* tetragonal ZrFeGa5 (space group P4/mmm): PET-OMat-S (machine-learned potential) heat of formation -0.38 eV atom⁻¹
* GaAlSb2 (space group P63mc): HSE06+D3(BJ) (remark: doubtful) electronic density of states near the Fermi level (within about 0.2 eV) 0.149 states/eV per atom
* tetragonal MnPt5Ga4 (space group P4/mmm): WC electronic density of states near the Fermi level (within about 0.2 eV) 0.356 states/eV per atom, spin polarization near the Fermi level -2.86 %, highest spin magnetic moment among all atomic sites 3.632 Bohr magnetons
* D022 NbNi3, under biaxial strain of -0.75% in the (001) plane: r2SCAN meta-GGA computed VBM–CBM gap 0.00 eV
* tetragonal Ti2FeRuCo2Al2 (space group P-4m2): DFT (PBEsol) elastic constant C33 391.0 GPa, elastic constant C44 127.4 GPa, polycrystalline Poisson's ratio ν (Hill average) 0.246, longitudinal sound velocity v_l (polycrystalline) 7.331 km s⁻¹, polycrystalline transverse sound velocity 4.255 km s⁻¹, θ_D from the mean sound velocity 608.6 K
* hexagonal Ga2AsTe (space group P63/mmc): MS0 V/N 21.4 Å³ per atom
* orthorhombic Mg5BeNiO8 (space group Immm): r²SCAN+rVV10 reciprocal of the direction-averaged inverse hole effective mass 2.647 mₑ
* orthorhombic Ni3Li (space group Pmm2): PBEsol+DMFT maximum long-time d-shell magnetic moment in the paramagnetic phase 0.330 Bohr magnetons, max. instantaneous d moment 1.014 Bohr magnetons, mass enhancement m*/m 2.215
* In5BAs6 (space group Pm), +2% biaxial strain in the (001) plane, other dimensions held: r2SCAN meta-GGA 589 nm reflectivity 37.48 %, refractive index at 589 nm 3.733, Im(ñ) at 589 nm 1.217, refractive index at 193 nm 1.181, Im(ñ) at 193 nm 2.399
* Ca2ZnS3 (space group P-3m1): MACE-MPA-0 (machine-learned potential) elastic constant C11 84.25 GPa, elastic constant C12 63.99 GPa, elastic constant C13 39.22 GPa, elastic constant C33 109.4 GPa, elastic constant C44 24.16 GPa
* rhombohedral AgInSn (space group R3m): DFT (PBEsol) (remark: doubtful: it relaxed to a cell whose proportions differ from the given one's by over 8%) computed VBM–CBM gap 0.00 eV
* tetragonal TiMn (space group P4/nmm): PBEsol+SOC electronic density of states near the Fermi level (within about 0.2 eV) 1.315 states/eV per atom
* Ga5PAs3Sb (space group Imm2): r2SCAN meta-GGA lattice parameter a 4.043 angstrom, b-axis length 4.044 angstrom, lattice parameter c 28.58 angstrom, theoretical density 5.161 g/cm3, average nearest-neighbour interatomic distance 2.459 angstrom
* PuRuB4 (space group Cmmm): TM (remark: not the ground state) electronic density of states near the Fermi level (within about 0.4 eV) 0.650 states/eV per atom, spin polarization near the Fermi level 60.66 %, highest spin magnetic moment among all atomic sites 4.484 Bohr magnetons
* monoclinic Ru2Ta2C3 (space group C2/m): r2SCAN meta-GGA V/N 11.8 Å³ per atom
* trigonal TaTi2Si2C5 (space group P3m1): WC V/N 12.2 Å³ per atom
* monoclinic Ru2As3P (space group Pm), under biaxial strain of +1.2% in the (001) plane: r2SCAN meta-GGA energy relative to the unstrained structure 5.490 meV/atom, mean in-plane normal stress in the tension-positive convention 4.542 GPa
* triclinic MgIn2SnAs4 (space group P1): r2SCAN meta-GGA reciprocal of the direction-averaged inverse hole effective mass 0.094 mₑ, relative energy vs. I-42m ordering 6.477 meV/atom
* monoclinic Pt2NiAg3 (space group C2/m): PET-OMat-S (machine-learned potential) lowest optical phonon frequency at Γ (imaginary shown as negative) 65.94 cm^-1
* β-CoAl: DFT-LDA heat of formation -0.64 eV atom⁻¹; vs measured: formation enthalpy -26.4 kcal/mol (CsCl type)
* tetragonal AgHgCdSiS4 (space group I-4): BLYP V/N 26.5 Å³ per atom
* trigonal Ti2Pt3S3Se7 (space group P3m1): rev-vdW-DF2 heat of formation -0.72 eV atom⁻¹
* monoclinic C2H12F6N2Si (space group C2/c), P = 3 GPa: DD-RSH-CAM computed VBM–CBM gap 13.51 eV
* rhombohedral Ti2SSeTe2 (space group R3m), at the lattice parameters of Mo2SSeTe2: GAM electronic density of states near the Fermi level (within about 0.2 eV) 0.912 states/eV per atom